{"compound": "stepped Rh(211) with an adsorbed layer of atomic O", "system": "5.6 O atoms/nm²", "method": "RPBE on rescaled rev-vdW-DF2 geometries", "remark": "the same calculation in rev-vdW-DF2 missed its lab check on pure metals", "mean adsorption energy per O atom (O taken from gaseous H2O minus H2, negative if exothermic) [eV]": 0.67}
{"compound": "atomic O adlayer on the Al-terminated NiAl(100) surface", "system": "4.5 O atoms/nm²", "method": "rev-vdW-DF2", "remark": "this method missed its lab check on pure metals; the clean slab may be magnetic; the layer reconstructs the surface, and other reconstructions may be lower", "mean adsorption energy per O atom (O taken from gaseous H2O minus H2, negative if exothermic) [eV]": -1.81}